tetragonal Ga7IrLa2 [P-4m2] by r²SCAN -> unsigned quadrupole coupling constant (QCC) of Ir 298 MHz, highest Ir NQR frequency 149 MHz
tetragonal MnNiPt6 [P4/mmm] by r²SCAN -> unsigned quadrupole coupling constant (QCC) of Ni 31.3 MHz, highest Ni NQR frequency 15.6 MHz
monoclinic AuBr4Cs [P2_1/c] by r2SCAN+rVV10 -> unsigned quadrupole coupling constant (QCC) of Au 62.2 MHz, highest Au NQR frequency 32.5 MHz
NbIrP [Pnma] by r²SCAN -> unsigned quadrupole coupling constant (QCC) of Ir 84.2 MHz, highest Ir NQR frequency 44.5 MHz
tetragonal AgAuBaMg2 [I4mm] by r²SCAN -> unsigned quadrupole coupling constant (QCC) of Au 160 MHz, highest Au NQR frequency 79.8 MHz
orthorhombic AuCu2Pt3 [Fddd] by r²SCAN -> unsigned quadrupole coupling constant (QCC) of Au 104 MHz, highest Au NQR frequency 58.8 MHz
LaAuZn2Ga [Imm2] by r²SCAN -> unsigned quadrupole coupling constant (QCC) of Au 90.8 MHz, highest Au NQR frequency 45.6 MHz
Ba3SrIr2O9 [P-3m1] by r²SCAN -> unsigned quadrupole coupling constant (QCC) of Ir 74.9 MHz, highest Ir NQR frequency 37.4 MHz